First-principles data

Crystal & Case & Functional & Remark & Result \\
\hline
bare Ru(0001) & H2O adsorbed on a full inhibitor layer of butylphosphonic acid (bound by BuPO3H2 → PC4H10O3* + ½ H2; 5.7 per nm²), 1.57 nm² cell & transition-state theory on r2SCAN+rVV10 & this method missed its lab check on layers' densities and losses; includes a rearrangement of the surface & activation energy for molecular desorption from the Arrhenius equation at 250 °C 0.54 eV; log₁₀ of the Arrhenius prefactor for desorption of the intact molecule, in s⁻¹, at 250 °C 17.7; common logarithm of k$_{des}$ in s⁻¹ for the molecularly adsorbed species leaving intact at 150 °C 11.2; common logarithm of k$_{des}$ in s⁻¹ for the molecularly adsorbed species leaving intact at 250 °C 12.5 \\
bare (110) face of tungsten & dichlorobis(cyclopentadienyl)hafnium adsorbed on a full inhibitor layer of butanethiol (bound by BuSH → C4H9* + S* + ½ H2; 2.7 per nm²), less one molecule per cell,, 1.48 nm² cell & transition-state theory on r2SCAN+rVV10 & not checked against measurements; the inhibitors move aside, over an unknown barrier; with estimated vibrations & activation energy for molecular desorption from the Arrhenius equation at 250 °C 0.97 eV; log₁₀ of the Arrhenius prefactor for desorption of the intact molecule, in s⁻¹, at 250 °C 18.8; common logarithm of k$_{des}$ in s⁻¹ for the molecularly adsorbed species leaving intact at 150 °C 7.2; common logarithm of k$_{des}$ in s⁻¹ for the molecularly adsorbed species leaving intact at 250 °C 9.4; common logarithm of k$_{des}$ in s⁻¹ for the molecularly adsorbed species leaving intact at 350 °C 10.9 \\
amorphous Al2O3 with 7.2 OH per nm² & WCl5 adsorbed on a full inhibitor layer of acetic acid (bound by AcOH + OH* → C2H3O2* + H2O; 5.4 per nm²), less one molecule per cell,, 1.11 nm² cell & transition-state theory on HSE06-D3(BJ)//r2SCAN+rVV10 & not checked against measurements; one patch of a glass that a learned potential made; the reference layer relaxed to a lower form; the slab has a lower form; with estimated vibrations & activation energy for molecular desorption from the Arrhenius equation at 400 °C 1.57 eV; common logarithm of k$_{des}$ in s⁻¹ for the molecularly adsorbed species leaving intact at 250 °C 2.9; common logarithm of k$_{des}$ in s⁻¹ for the molecularly adsorbed species leaving intact at 400 °C 6.3; common logarithm of k$_{des}$ in s⁻¹ for the molecularly adsorbed species leaving intact at 550 °C 8.5 \\
amorphous WO$_3$ with 4.1 OH/nm² (model of the native oxide on W) & tetrakis(dimethylamido)hafnium adsorbed on a full inhibitor layer of bis(dimethylamino)dimethylsilane (bound by SiMe2(NMe2)2 + 2 H* → SiC4H13N* + C2H7N; 2.0 per nm²), 1.46 nm² cell & transition-state theory on ωB97M-V//r2SCAN+rVV10 & not checked against measurements; one patch of a glass that a learned potential made; other bonds change too; with estimated vibrations & activation energy for molecular desorption from the Arrhenius equation at 250 °C 0.74 eV; common logarithm of k$_{des}$ in s⁻¹ for the molecularly adsorbed species leaving intact at 150 °C 10.3; common logarithm of k$_{des}$ in s⁻¹ for the molecularly adsorbed species leaving intact at 250 °C 12.0; common logarithm of k$_{des}$ in s⁻¹ for the molecularly adsorbed species leaving intact at 350 °C 13.1 \\
a-Si$_3$N$_4$ surface bearing 4.3 NH$_2$ groups and 4.3 NH groups per nm² & dicarbonyl(methylcyclopentadienyl)(nitrosyl)molybdenum adsorbed on a full inhibitor layer of acetic acid (bound by AcOH + NH2* → C2H3O2* + NH3; 4.3 per nm²), less one molecule per cell,, 1.16 nm² cell & transition-state theory on rev-vdW-DF2//r2SCAN+rVV10 & not checked against measurements; one patch of a glass that a learned potential made; the slab has a lower form; with estimated vibrations & activation energy for molecular desorption from the Arrhenius equation at 250 °C 0.61 eV; common logarithm of k$_{des}$ in s⁻¹ for the molecularly adsorbed species leaving intact at 150 °C 10.6; common logarithm of k$_{des}$ in s⁻¹ for the molecularly adsorbed species leaving intact at 250 °C 12.0; common logarithm of k$_{des}$ in s⁻¹ for the molecularly adsorbed species leaving intact at 350 °C 13.0 \\
bare (110) face of copper & tetrakis(dimethylamido)hafnium adsorbed on a full inhibitor layer of butanethiol (bound by BuSH → C4H9S* + ½ H2; 5.6 per nm²), less one molecule per cell,, 1.08 nm² cell & transition-state theory on optB88-vdW//r2SCAN+rVV10 & not checked against measurements; with estimated vibrations & activation energy for molecular desorption from the Arrhenius equation at 250 °C 0.91 eV; common logarithm of k$_{des}$ in s⁻¹ for the molecularly adsorbed species leaving intact at 150 °C 8.2; common logarithm of k$_{des}$ in s⁻¹ for the molecularly adsorbed species leaving intact at 250 °C 10.3; common logarithm of k$_{des}$ in s⁻¹ for the molecularly adsorbed species leaving intact at 350 °C 11.7 \\
bare (110) face of molybdenum & tricarbonyl(cycloheptatriene)molybdenum adsorbed on a full inhibitor layer of butanal (bound by butanal → C4H7O* + ½ H2; 5.9 per nm²), less one molecule per cell,, 1.54 nm² cell & transition-state theory on r2SCAN+rVV10 & not checked against measurements; with estimated vibrations & activation energy for molecular desorption from the Arrhenius equation at 250 °C 0.55 eV; log₁₀ of the Arrhenius prefactor for desorption of the intact molecule, in s⁻¹, at 250 °C 17.9; common logarithm of k$_{des}$ in s⁻¹ for the molecularly adsorbed species leaving intact at 150 °C 11.3; common logarithm of k$_{des}$ in s⁻¹ for the molecularly adsorbed species leaving intact at 250 °C 12.6 \\
a-SiO$_2$ with an OH site density of 4.1 sites/nm² & (cyclopentadienyl)indium adsorbed, 1.45 nm² cell & transition-state theory on HSE06-D3(BJ)//r2SCAN+rVV10 & not checked against measurements; one patch of a glass that a learned potential made; the reference surface relaxed to a lower form; the slab has a lower form & activation energy for molecular desorption from the Arrhenius equation at 250 °C 0.82 eV; common logarithm of k$_{des}$ in s⁻¹ for the molecularly adsorbed species leaving intact at 150 °C 6.1; common logarithm of k$_{des}$ in s⁻¹ for the molecularly adsorbed species leaving intact at 250 °C 8.0; common logarithm of k$_{des}$ in s⁻¹ for the molecularly adsorbed species leaving intact at 350 °C 9.3; common logarithm of k$_{des}$ in s⁻¹ for the molecularly adsorbed species leaving intact at 450 °C 10.1 \\